First-principles data

Task: estimate the HSE06 result for Mg₄Mo₃N₈W (space group Imm2, orthorhombic) (-3% biaxial strain in the (001) plane).
Answer: calculated direct gap Eg,dir 2.098 eV

Task: estimate the MN12-SX result for Ba₂O₅Sc₂ (space group P4/mmm, tetragonal).
Answer: calculated bandgap energy 2.5 eV

Q: What does MACE-MPA-0+D3(BJ) (machine-learned potential) give for Cl₆InLu (space group C2/c, monoclinic)?
A: The bulk elastic modulus is 11 GPa.

Q: What does PET-OMat-S (machine-learned potential) give for AlC₂Fe₆Sn (space group P4/mmm, tetragonal) (P4/mmm order with 67% unlike pairs)?
A: The volume per atom is 11 Å^3/atom.

Task: estimate the rev-vdW-DF2 result for Li4UO5 (space group I4/m) (+2.25% biaxial strain in the (001) plane, other dimensions held).
Answer: strain energy per atom 4.559 meV per atom and mean in-plane stress (negative in compression) 3.509 GPa

Q: What does PET-OMat-S (machine-learned potential) give for Al₄As₃Ga₄N₅ (space group P3m1, trigonal) (remark: without LO-TO splitting)?
A: The ω_max(Γ) is 757 cm-1.

Task: estimate the PBEsol result for ordered ScAs₀.₅Sb₀.₅ (space group P6₃/mmc, hexagonal).
Answer: frequency of the lowest Γ-point optical mode (negative values denote imaginary frequencies) 78.87 cm-1

Q: What does PBEsol give for Ag₂Au₅Mn (space group I4/mmm, tetragonal) (remark: without LO-TO splitting)?
A: The ω_max(Γ) is 174 cm-1.